First-principles data

- TiNb2TaO8 (space group Pm), +1.6% (010) biaxial strain, out-of-plane dimension fixed: DFT-PBEsol density of states within about 0.4 eV of the Fermi level 0.497 states/eV per atom, energy relative to the unstrained cell 8.142 meV/atom, mean in-plane stress, positive in tension 7.357 GPa
- ScVSe2Te2 (space group P-6m2): PBE+D3(BJ) density of states within about 0.2 eV of the Fermi level 0.602 states/eV per atom, spin polarisation near the Fermi level -3.21 %, largest spin moment on one atom 1.020 μB
- VSnTe4 (space group P2/m): DFT-r2SCAN (remark: not the ground state; doubtful: it includes the strain energy of another functional's geometry) formation energy -0.25 eV/atom
- TiCoNi2Al2 (space group P3m1): WC volume 12.1 Å³/atom
- Rb2BaZnF6 (space group P4/mmm): PET-MAD-S 1.6+D3(BJ) (machine-learned potential) elastic constant C44 6.09 GPa
- Na2MgSn (space group P6_3/mmc), under uniaxial strain of +2% in the [0001] direction, other dimensions fixed: MACE-MPA-0+D3(BJ) (machine-learned potential) energy relative to the unstrained cell 1.467 meV/atom, uniaxial stress, positive in tension 0.877 GPa
- ordered PbSe0.5Te0.5 (space group R-3m), -1% biaxial strain parallel to (0001): GFN1-xTB (tight binding) volume 27.8 Å³/atom
- CaPdF6 (space group R-3): PW91 calculated band gap 2.08 eV
- Ga4Sb3Bi (space group Pmm2): DFT-PBEsol (remark: doubtful) density of states within about 0.2 eV of the Fermi level 0.021 states/eV per atom
- As2STe2 (space group R3m), on the lattice of Sb2STe2: PBE+D3(BJ) mean distance to the nearest neighbour 2.809 Å, mean distance from the As site to its first shell of neighbours 2.864 Å
- NiPt (space group P3m1), +0.8% biaxial strain parallel to (11-20): DFT-PBE volume 13.7 Å³/atom
- ordered GaP0.4As0.6 (space group R3m): DFT-PBEsol formation energy -0.34 eV/atom